{"compound": "ZrNbB4", "space_group": "P6/mmm, no. 191", "method": "PBEsol", "electron-phonon resistivity at 300 K [μΩ cm]": 5.9}
{"compound": "BaCdSbF", "space_group": "P4/nmm", "method": "r2SCAN+rVV10", "relative weight of four-phonon processes in the scattering of heat-conducting phonons at 300 K (r2SCAN Boltzmann transport) [%]": 9, "phonon thermal conductivity κ_ph in the direction where it is highest, from the Boltzmann equation with r2SCAN at 300 K [W/(m·K)]": 2.88}
{"compound": "Na3PtH4", "space_group": "Pmmm, no. 47", "method": "anisotropic Eliashberg theory in r2SCAN", "T_c (anisotropic Eliashberg, r2SCAN) [K]": 0.4}
{"compound": "ZnAs2", "space_group": "P2_1/c, no. 14", "method": "a calculation of effective masses (r2SCAN on HSE06's structure, without spin-orbit coupling)", "abs(E_v↑ − E_v↓) [eV]": 0.00, "average effective mass of the heavier carrier (r2SCAN) [m₀]": 0.32}
{"compound": "YAu2Al", "space_group": "P6_3/mmc, no. 194", "method": "PBE", "magnetic moment [Bohr magnetons per atom]": 0.00}
{"compound": "Na2Li2Cu2Se3", "space_group": "I4mm", "method": "HSE06", "magnetic moment [Bohr magnetons per atom]": 0.00}
{"compound": "ScCo2B2", "space_group": "I4/mmm, no. 139", "method": "r²SCAN", "V/N [Å^3/atom]": 10.1}
{"compound": "TlAg3Se2", "space_group": "C2/m, no. 12", "method": "r2SCAN+rVV10", "E_f [eV atom⁻¹]": -0.21, "measured": "TlAg3Se2 (phase not stated): formation enthalpy = -116.8 kJ/mol (298 K, EMF)"}